compound & symmetry & system & theory & result \\
\hline
Co3Ag2Cu2 & I4mm & (100) surface, 4.0 Å film & HISS & D(E) averaged from about 0.2 eV below to about 0.2 eV above E_F 0.295 states/eV per atom; electron spin polarization in an energy window around E_F -9.09 %; largest local spin magnetic moment μ_spin 2.169 μB \\
rhombohedral Mg2SeI2 & R-3m & - & MACE-MPA-0+D3(BJ) (machine-learned potential) & atomic volume 27 Å³ per atom \\
Ca2Zn3Al & Cm & - & PBEsol & atomic volume 21 Å³ per atom \\
monoclinic Mg15Rh3CuHg2 & C2/m & - & PBEsol & ΔH_f -0.2 eV atom⁻¹ \\